Task: estimate the PET-MAD-S 1.6+D3(BJ) (machine-learned potential) result for a 2D slab of ordered AgBr0.5I0.5 (two layers, parallel, I over a hollow).
Answer: binding energy of the two layers 0.240 J/m²

Q: What does SevenNet-l3i5+D3(BJ) (machine-learned potential) give for a 2D slab of lutetium oxybromide (LuOBr) (two layers, parallel, Br over O)?
A: The binding energy of the two layers is 0.271 J/m².

Q: What does rVV10 give for a 2D slab of Ca2In2S5 (two layers, parallel, S over In)?
A: The binding energy of the two layers is 0.323 J/m².

Q: What does DFT (LDA) give for a 2D slab of HfSSe (two layers, turned 180°, Se over Hf)?
A: The binding energy of the two layers is 0.170 J/m².

Q: What does r²SCAN+D3(BJ) give for a 2D slab of nickel dioxide (NiO2) (two layers, turned 180°, O over Ni)?
A: The binding energy of the two layers is 0.319 J/m².

Q: What does BEEF-vdW give for a sheet of ZnSnO3 (two layers, parallel, O over a deeper O)?
A: The binding energy of the two layers is 0.215 J/m².

Q: What does rVV10 give for a sheet of BSe (two layers, parallel, Se over B)?
A: The binding energy of the two layers is 0.341 J/m².

Q: What does rev-vdW-DF2 give for a sheet of PbAt2 (two layers, parallel, At over Pb)?
A: The binding energy of the two layers is 0.194 J/m².

Task: estimate the r²SCAN+D3(BJ) result for a 2D slab of silicon disulfide (SiS2) (two layers, parallel, S over S).
Answer: binding energy of the two layers 0.208 J/m²

Task: estimate the r²SCAN+D3(BJ) result for a 2D slab of ordered In0.5Ga0.5Se (two layers, turned 180°, Se over Se).
Answer: binding energy of the two layers 0.161 J/m²

Task: estimate the PET-MAD-S 1.6+D3(BJ) (machine-learned potential) result for a 2D slab of GaAlSeS (two layers, parallel, Se over Se).
Answer: binding energy of the two layers 0.302 J/m²